DFT results

formula & system & method & remark & result \\
\hline
P2$_1$/c La$_2$Si$_2$O$_7$(001)/Im-3m Fe(100) & - & r²SCAN+rVV10 & this method missed its lab check & out-of-plane static permittivity of the film's bulk crystal 10.7; bulk ε$_∞$ of the film material along the surface normal 3.27 \\
Fm-3m TbAs(100)/C2/c Y$_2$SiO$_5$(10-1) & - & r²SCAN+rVV10 & this method failed a lab check: work of separation & W$_{sep}$ 1.00 J/m² \\
R3m Sb$_2$TeSe$_2$(0001) on a P2$_1$ HfZrO$_4$(001) [ferroelectric hafnia (100)] substrate & - & r²SCAN+rVV10 with HSE06 band edges & - & band offset VBM(Sb$_2$TeSe$_2$) − VBM(HfZrO$_4$) 3.13 eV; band offset CBM(Sb$_2$TeSe$_2$) − CBM(HfZrO$_4$) -2.09 eV \\
I4/mmm HfH$_2$(112)/F-43m TiCoSb(110) & - & r²SCAN+rVV10 & this method failed a lab check: work of separation & W$_{sep}$ 2.36 J/m² \\
Ge→C substitution at the NiGe(101)/Ge(111) junction interface & 1.79 × 10¹⁴ atoms per square centimeter & r2SCAN meta-GGA & another sort of site lies lower; the Fermi level reaches a band edge; a lone dopant may differ; an idealized interface; this method failed its lab check & electron barrier height 0.35 eV; barrier height for hole injection from the contact 0.01 eV \\
Cu$_2$Sb on a N-terminated diamond(100) substrate & - & r²SCAN with HSE06 band edges & this method failed its lab check & n-type SBH 3.27 eV; p-type SBH 2.03 eV \\
Fm-3m Pd(110) on Pbcn Mo2C(101) & - & r²SCAN+rVV10 & - & W$_{sep}$ 4.53 J/m²; shortest interfacial contact distance 2.16 angstrom; ΔΦ (Pd relative to Mo$_2$C) 0.84 eV \\
monolayer h-BN on Ru(11-20) & - & r²SCAN+rVV10 & - & unrelaxed work of separation W$_{sep}$ 1.200 J/m²; interlayer distance 2.293 angstrom; work function Φ of the contact 4.434 eV; ΔE$_{vac}$ on adding the sheet -0.745 eV \\
ZrNi3 on Ge(111) & - & r2SCAN meta-GGA & - & interfacial energy γ 0.64 J/m² \\
R-3m PtCoO2(01-12) on Fm-3m LaH2(110) & - & r²SCAN+rVV10 & - & W$_{sep}$ 1.95 J/m²; shortest interfacial contact distance 2.46 angstrom; ΔΦ (PtCoO$_2$ relative to LaH$_2$) 3.44 eV \\
Ir2Si on Si(111), with segregated In & - & r²SCAN with HSE06 band edges & this method failed its lab check & n-type SBH 0.80 eV; p-type SBH 0.31 eV \\
P4/ncc Sr3SiO5(101) on F-43m BN(110) & - & r²SCAN+rVV10 with HSE06 band edges & - & band offset VBM(Sr$_3$SiO$_5$) − VBM(BN) 0.00 eV; band offset CBM(Sr$_3$SiO$_5$) − CBM(BN) -0.18 eV \\